First-principles data

Formula	System	Theory	Remark	¹³C isotropic hyperfine parameter a_iso [MHz]	Axial component b of the carbon-13 hyperfine tensor (A∥ = a + 2b) [MHz]	Voronoi spin population of the atom [electrons]	s-orbital spin population in the atom's PAW sphere [electrons]	p contribution to the site's PAW-sphere spin magnetisation [electrons]
diamond (carbon)	lithium at a substitutional site (Li_C), charge +1, spin 1, about C3v symmetry, nucleus: C with 4 C at 1.54 to 1.55 Å, 2.36 Å from the atom with the most spin, mean of 3 alike	HSE06	may be spin-contaminated	14.1	2.88	0.041	0.005	0.027
4H-silicon carbide	aluminum-aluminum pair (Al_Si–Al_Si), 4H polytype, charge 0, spin 1, on the quasi-cubic site of Si and the quasi-cubic site of Si, about Cs symmetry, nucleus: C with 3 Si at 1.86 Å and 1 Al at 1.97 Å, 3.26 Å from the atom with the most spin, mean of 2 alike	HSE06	the ground state is unsure; probably depends on the cell's size	2.47	3.21	0.080	0.002	0.049